[ωB97M-V//r2SCAN+rVV10] a-SiO2 surface, OH coverage 4.1 nm⁻², reaction O-H* + SiH3(NMe2) → O-SiH3* + HNMe2 (first ligand exchange), surface cell area 1.45 nm² (remark: r2SCAN+rVV10 missed its lab check on barriers; a lower path may exist; one patch of a glass that a learned potential made): energy barrier measured from the adsorbed state = 0.16 eV, ETS relative to separated reactants = -0.63 eV, backward barrier from the adsorbed products = 0.63 eV, energetic span of the reaction path, desorption included (largest rise from any state to a later one) = 0.66 eV